DFT results

- chemisorbed oxygen on Co/Fe(110) capped with one monolayer of Fe (+3% strain): the mean of r2SCAN and BEEF-vdW Ead of O at 1/4 ML coverage -3.39 eV, energy to exchange the top two layers with adsorbed oxygen 0.25 eV per atom
- Sb jump across site 6 (∠Si–O–Si = 131°) along Si³⁺–O–Si⁴⁺ in model A of the Si(110)–SiO₂ interface: r2SCAN (VASP, relaxed, arrangements: 5, force limit: 0.03, spin orbit: False) formation energy (reference: atom in c-Si) 2.69 eV
- Ir Σ11(113) grain boundary with H at interstitial site 1: HSE06 (our DFT code, on a learned potential's structure, mesh ang: 24) E_seg per defect -0.4 eV, grain boundary energy 0.17 J m⁻²
- oxygen on a monolayer of Pt on Ir(111), after 30 L of O2 at 200 K: kinetic Monte Carlo on the mean of r2SCAN and BEEF-vdW oxygen coverage 0.00 ML
- S-doped Ru (112̄3) GB (model 2, interstitial site 1): r2SCAN (CP2K, on a learned potential's structure, f shell: True, mesh ang: 28, transmission mesh ang: 130) grain boundary specific resistivity 0.693 fΩ m²
- substitutional Se on Ge site 3, coordinated by 1 Ti, 2 Ge and 1 Si, in atomic layer 1 of the Si₀.₅Ge₀.₅/amorphous Ti₀.₃₃(Si,Ge)0.67 interface (sample 2): a tunnelling model on HSE06 + spin-orbit coupling log10 of the specific contact resistivity in Ω·cm² -9.28
- P for Ge in the film (site 6, with 7 Ti, 1 Ge and 1 Si as neighbours) at a contact of amorphous Ti0.50(Si,Ge)0.50 on Si0.5Ge0.5, sample 4: HSE06 + spin-orbit coupling bulk-to-site segregation energy -1.40 eV, electron Schottky barrier shift ΔφBn 0.07 eV
- O/Nb(110) after exposure to 10 L of O₂ at 450 K: the mean of r2SCAN and BEEF-vdW differential adsorption energy of atomic oxygen at the coverage reached -4.47 eV, average adsorption energy per O atom -4.69 eV
- Σ7(123) grain boundary in Mo, second form, with C for its tight atom: r2SCAN meta-GGA E_seg per defect -2.96 eV, grain boundary excess volume 0.321 Å
- Sn for Ge in plane 3 (site 1, with 4 Ge as neighbours) at a contact of amorphous Ti0.50Ge0.50 on Ge, sample 2: r2SCAN meta-GGA change in volume relative to the undoped structure 6.31 Å^3, remaining energy difference once the dopant is removed 0.00041 eV, magnitude of the irreversible volume change left after dopant removal 0.20 Å^3
- chemisorbed oxygen on Au(111) with -2% lattice strain: r2SCAN (VASP, free layers: 2, k points: 12, layers: 4) Ead of O at 1/4 ML coverage 0.03 eV, adsorption-induced work-function shift ΔΦ at θ = 1/4 ML 0.74 eV
- Ga substituting for Ge in plane 5 (site 3, 1 Ge and 3 Si neighbors) at the a-Ti₀.₅₀(Si,Ge)0.50/Si₀.₅Ge₀.₅ interface, sample 13: HSE06 + spin-orbit coupling bulk-to-site segregation energy -0.27 eV, electron Schottky barrier shift ΔφBn 0.701 eV
- Σ5(310) GB in W with interstitial Cl at site 1: r2SCAN meta-GGA E_seg per defect -3.73 eV, grain boundary energy -1.37 J m⁻², grain boundary excess volume 1.17 Å, grain boundary specific resistivity 2.087 fΩ m²
- interfacial O-Si⁴⁺-O hop of P in Si(111)/SiO₂ (model E, site 34, θ(Si-O-Si) = 155° and 145°, ε = +3.7%, q = +1): HSE06 hybrid DFT defect formation energy relative to the atom in c-Si and an equally charged host 1.94 eV, energy after the jump minus energy before -0.730 eV, hopping barrier 1.58 eV
- Σ11(332) copper grain boundary with oxygen occupying interstice 1 and sulfur replacing the host atom at the tight site: r2SCAN (our DFT code, on a learned potential's structure, mesh ang: 32) E_seg per defect -0.51 eV
- P-doped a-Ti₀.₃₃Si₀.₆₇/Si contact (sample 1, dopant on Si site 1 in plane 5, with 4 Si neighbors): r2SCAN (VASP, relaxed, k points: 4) bulk-to-site segregation energy -0.38 eV, electron Schottky barrier shift ΔφBn -0.988 eV, change in volume relative to the undoped structure -1.53 Å^3
- Co Σ3(111) grain boundary with N at interstitial site 1 (4-fold supercell): r2SCAN (our DFT code, mesh ang: 32) E_seg per defect -0.35 eV
- oxygen on Pt(111) at +7% strain: HSE06 (our DFT code, free layers: 4, k points: 12, layers: 7) E_ads(O) from 1/2 to 1 ML -0.15 eV
- oxygen left on a one-atom-thick rhodium overlayer on the (111) face of iridium by an exposure of 10 L to O₂ at 450 K: kinetic Monte Carlo on BEEF-vdW (VASP) oxygen coverage 0.46 ML
- a (10-11) grain boundary in Ru with O in hole 2 and O for its tight atom: r2SCAN meta-GGA E_seg per defect -1.83 eV, grain boundary energy -3.87 J m⁻², grain boundary excess volume 1.05 Å, grain boundary specific resistivity 0.976 fΩ m²
- a Σ7(123) grain boundary in Mo with O in hole 1 and C in hole 3: LDA (CP2K, on a learned potential's structure, mesh ang: 28, transmission mesh ang: 130) grain boundary specific resistivity 1.580 fΩ m²
- Σ11(332) grain boundary in Mo with substitutional S at the loose site and substitutional C at the tight site: r2SCAN (CP2K, on a learned potential's structure, mesh ang: 28, transmission mesh ang: 130) grain boundary specific resistivity 1.255 fΩ m²
- chemisorbed oxygen on Zr/Ti(0001) capped with one monolayer of Ti (+1% strain): the mean of r2SCAN and BEEF-vdW (remark: a layer is far from its own lattice) Ead of O at 1/4 ML coverage -6.35 eV, adsorption-induced work-function shift ΔΦ at θ = 1/4 ML -0.11 eV, energy to exchange the top two layers with adsorbed oxygen 0.17 eV per atom
- Σ3(111) grain boundary in W with O at interstitial site 1: r2SCAN meta-GGA grain boundary excess volume 0.450 Å, grain boundary specific resistivity 1.275 fΩ m²
- BF insertion into Cl₂HSi-Cl: CCSD(T) at the basis limit insertion activation energy ΔE‡ 48.97 kJ/mol, product energy relative to separated reactants -163.30 kJ/mol
- C atom jumping along Si(0)–Si(III)–O in Si(110)/SiO₂ interface model A (entry 62, Si–Si = 2.34 Å, Si–O–Si = 150°) at strain ε = -2.6%: HSE06 (VASP, on a learned potential's structure) hopping barrier 3.81 eV
- Si hopping along O-Si⁴⁺-O at a Si(001)/SiO2 interface, model A (around 17: Si-O-Si 142° and 165°): HSE06 hybrid DFT hopping barrier 1.20 eV
- O₂ on Ru(0001) precovered with 3/4 ML O under +2% strain: r2SCAN (our DFT code) activation barrier for dissociation of O₂ 0.03 eV, O₂ dissociative adsorption energy E_ads -3.92 eV, work function of the surface before the arrival of O₂ 6.36 eV
- Σ5(210) Cu grain boundary with C at interstitial sites 1 and 2: PET-MAD (a learned potential) E_seg per defect -1.11 eV, grain boundary energy -1.53 J m⁻², grain boundary excess volume 1.18 Å
- As migration along the Si⁰–Si²⁺–O path at the Si(001)/SiO₂ interface under -1.2% strain (model A, entry 32, Si–Si distance 2.36 Å, Si–O–Si angle 142°): r2SCAN (VASP, relaxed, arrangements: 3, force limit: 0.02, mesh: 4) energy after the jump minus energy before 0.320 eV
- Se migration along the Si⁰-Si²⁺-O path at the Si(001)/SiO₂ interface under -1.5% strain (model B, entry 21, Si-Si bond length 2.35 Å, Si-O-Si bond angle 142°): HSE06 hybrid DFT energy after the jump minus energy before 2.75 eV, hopping barrier 3.61 eV
- O2 on V(110), bare: BEEF-vdW (Quantum ESPRESSO, free layers: 2, k points: 12, layers: 4) activation barrier for dissociation of O₂ 0.00 eV, O₂ dissociative adsorption energy E_ads -9.93 eV, work function of the surface before the arrival of O₂ 4.92 eV